Simulation summary

HSE predicts that BaHf₂KO₆ (Fm3̄m, No. 225) has an average DOS within approximately ±0.2 eV of the Fermi level of 0.516 states/eV per atom.
revPBE0 gives GaO (I4/mmm) a calculated lowest direct bandgap of 3.548 eV.
HISS predicts that Co3Si (P63/mmc) (+2% biaxial strain in the (10-10) plane) has a calculated band-gap energy of 0.00 eV. Experiment gives unstrained Co3Si (phase not stated) a band gap of 0 eV (metallic, no gap).
r²SCAN gives N₂VZn (R3̄m, No. 166) (on the lattice of MgVN2) an average DOS within approximately ±0.2 eV of the Fermi level of 0.646 states/eV per atom, an average Fermi velocity of 2.720 10⁵ m/s, an isotropically averaged Drude plasma energy of 4.173 eV, a ħω_p,ab of 5.003 eV, an unscreened plasma frequency along c of 1.479 eV and a ρ_0λ averaged over transport directions of 8.790 10⁻¹⁶ Ω m².